Crystal & Symmetry & Case & Method & Remark & Result \\
\hline
Zr12PdIn3 & P4/mmm & Ti substituting for Zr (site 3 of 5), 4.17% Ti & HSEsol & doubtful: the cells may differ in a second way, such as a distortion that only some of them made, so their differences needn't come from the stated change & near-Fermi-level density of states (DOS, window half-width ≈ 0.4 eV) 0.777 states/eV per atom \\
trigonal WTiSi$_3$C$_5$ & P3m1 & B dopant on a C site (next to 1 Si and 3 Ti), 1 out of 20 & rev-vdW-DF2 & doubtful: the cells may differ in a second way, such as a distortion that only some of them made, so their differences needn't come from the stated change & near-Fermi-level density of states (DOS, window half-width ≈ 0.4 eV) 0.241 states/eV per atom \\
cubic Nb$_3$V & Fm$\bar{3}$m & - & DFT-r2SCAN & - & near-Fermi-level density of states (DOS, window half-width ≈ 0.4 eV) 1.486 states/eV per atom \\
cubic Au$_3$In$_4$ & I$\bar{4}$3d & - & DFT-r2SCAN & doubtful & near-Fermi-level density of states (DOS, window half-width ≈ 0.4 eV) 0.284 states/eV per atom \\
La2VPt3Si4 & P-4m2 & Zn substituting for Si (site 2 of 3), 1 in 16 & DFT-PBEsol & - & near-Fermi-level density of states (DOS, window half-width ≈ 0.4 eV) 0.599 states/eV per atom; near-E$_F$ spin polarization 14.47 %; maximum site-projected spin moment 1.091 Bohr magnetons \\
YCd15Se16 & Im-3m & - & rVV10 & - & near-Fermi-level density of states (DOS, window half-width ≈ 0.4 eV) 0.072 states/eV per atom \\
AuAgIn & P3m1 & Pb substituting for In (site 4 of 4), 1 in 16 & DFT-r2SCAN & - & near-Fermi-level density of states (DOS, window half-width ≈ 0.4 eV) 0.277 states/eV per atom \\
tetragonal TaVPt$_{14}$ & P4/mmm & neutral vanadium on the Pt site (site 1 of 5), supercell size: 32 atoms & DFT-PBEsol & - & near-Fermi-level density of states (DOS, window half-width ≈ 0.4 eV) 0.980 states/eV per atom; near-E$_F$ spin polarization 12.94 %; net spin magnetic moment per cell 1.335 Bohr magnetons; maximum site-projected spin moment 0.700 Bohr magnetons \\